According to ωB97M-V//ωB97X-D3(BJ), the gas-phase dissociative electron attachment e⁻ + Cu(thd)2 → Cu(thd) + thd⁻ (thd: 2,2,6,6-tetramethyl-3,5-heptanedionato) (remark: not checked against measurements) has a thermodynamic energy threshold E_thr at 0 K of 0.43 eV.

At the B2GP-PLYP-D3(BJ)//ωB97X-D3(BJ) level, the gas-phase dissociative ionization e⁻ + W(O)Et4 → W(O)Et3 + C2H5⁺ + 2 e⁻ (remark: not checked against measurements) shows a thermodynamic energy threshold E_thr at 0 K of 10.01 eV.

According to PBE0-D3(BJ)//ωB97X-D3(BJ), the gas-phase dissociative electron attachment e⁻ + MgPh2 → MgPh + Ph⁻ (remark: not checked against measurements) has a thermodynamic energy threshold E_thr at 0 K of 1.96 eV.

At the r2SCAN-D4//ωB97X-D3(BJ) level, the gas-phase ion-pair formation e⁻ + SiCl2(NMe2) → SiCl2⁻ + NMe2⁺ (rearranged) + e⁻ (remark: not checked against measurements) shows a thermodynamic energy threshold E_thr at 0 K of 6.98 eV.

According to CCSD(T)//ωB97X-D3(BJ), the gas-phase dissociative ionization e⁻ + TiF3(NMe2) → TiF2(NMe2) + F⁺ + 2 e⁻ (remark: not checked against measurements; some of this molecule's thresholds have a large triples correction) has a thermodynamic energy threshold E_thr at 0 K of 23.27 eV.

At the r2SCAN-D4//ωB97X-D3(BJ) level, the gas-phase dissociative ionization e⁻ + V(NtBu)H3 → V(NtBu)H2 + H⁺ + 2 e⁻ (remark: not checked against measurements) shows a thermodynamic energy threshold E_thr at 0 K of 16.02 eV.

According to CCSD(T)//ωB97X-D3(BJ), dissociative electron capture by gaseous TiCl4(PH3) to give TiCl3(PH3) + Cl⁻ (remark: not checked against measurements; some of this molecule's thresholds have a large triples correction) has a thermodynamic energy threshold E_thr at 0 K of -0.11 eV.

According to B2GP-PLYP-D3(BJ)//ωB97X-D3(BJ), the gas-phase dissociative ionization e⁻ + Ga(NH2)(NHtBu)2 → Ga(NHtBu)2⁺ + NH2 + 2 e⁻ (remark: not checked against measurements) has a thermodynamic energy threshold E_thr at 0 K of 9.53 eV.

At the B2GP-PLYP-D3(BJ)//ωB97X-D3(BJ) level, electron-impact ion-pair formation from gas-phase BCl2(NiPr2) yielding BCl2⁻ and rearranged NiPr2⁺ (remark: not checked against measurements) shows a thermodynamic energy threshold E_thr at 0 K of 8.57 eV.

At the CCSD(T)//ωB97X-D3(BJ) level, the gas-phase dissociative electron attachment e⁻ + Ag(Me-amd) → Ag⁻ + Me-amd (Me-amd: N,N'-dimethylacetamidinato) (remark: not checked against measurements) shows a thermodynamic energy threshold E_thr at 0 K of 0.74 eV.

According to PBE0-D3(BJ)//ωB97X-D3(BJ), the gas-phase ion-pair formation e⁻ + YCl3(py) → YCl3⁻ + pyridine⁺ + e⁻ (py: pyridine) (remark: not checked against measurements) has a thermodynamic energy threshold E_thr at 0 K of 9.03 eV.

At the r2SCAN-D4//ωB97X-D3(BJ) level, the gas-phase ion-pair formation e⁻ + TeMe(NiPr2) → TeMe⁻ + NiPr2⁺ (rearranged) + e⁻ (remark: not checked against measurements) shows a thermodynamic energy threshold E_thr at 0 K of 4.58 eV.

At the PBE0-D3(BJ)//ωB97X-D3(BJ) level, the gas-phase dissociative electron attachment e⁻ + GaH2(hmds) → GaH(hmds) + H⁻ (hmds: bis(trimethylsilyl)amido) (remark: not checked against measurements) shows a thermodynamic energy threshold E_thr at 0 K of 2.65 eV.

According to CCSD(T)//ωB97X-D3(BJ), the gas-phase dipolar dissociation e⁻ + Mo(CO)3(PH3) → Mo(CO)2(PH3)⁻ + CO⁺ + e⁻ (remark: not checked against measurements) has a thermodynamic energy threshold E_thr at 0 K of 14.78 eV.

At the ωB97M-V//ωB97X-D3(BJ) level, the gas-phase dissociative ionization e⁻ + InCl2(iPr-amd) → InCl(iPr-amd) + Cl⁺ + 2 e⁻ (iPr-amd: N,N'-diisopropylacetamidinato) (remark: not checked against measurements) shows a thermodynamic energy threshold E_thr at 0 K of 17.10 eV.

At the CCSD(T)//ωB97X-D3(BJ) level, the gas-phase dissociative ionization e⁻ + SnMe3(OMe) → SnMe2(OMe)⁺ + CH3 + 2 e⁻ (remark: not checked against measurements) shows a thermodynamic energy threshold E_thr at 0 K of 9.49 eV.